Calculated properties

Within r²SCAN+rVV10, an unsupported (1̄11) nanosheet comprising 6 cationic layers of m-Hf₀.₅Zr₀.₅O₂ (P21/c) (Hf and Zr in alternate planes, bare, doped with 1 La for Hf and 1 F for O per 44 Å² cell, dopants in the second cation layer) (remark: not checked against measurements) is found to have a La doping energy relative to hexagonal La₂O₃ and HF as reactants and monoclinic HfO₂ and H₂O as products of 0.049 eV per La and a Δ(E_vac,near − E_vac,far) on doping (faces near to and far from the dopants) of 0.48 eV.
the 6-cation-layer unsupported (101) slab of anatase TiO₂ (space group I41/amd) (2×1 cell, bare, doped with 1 La for Ti and 1 interstitial H per 39 Å² cell, dopants in the outermost cation layer) was studied in PBEsol on r²SCAN+rVV10 geometries (remark: not checked against measurements), where its solution energy (taking up hexagonal La2O3 and H2O and giving off rutile TiO2) equals 0.007 eV per La and its Δ(E_vac,near − E_vac,far) on doping (faces near to and far from the dopants) equals -2.18 eV.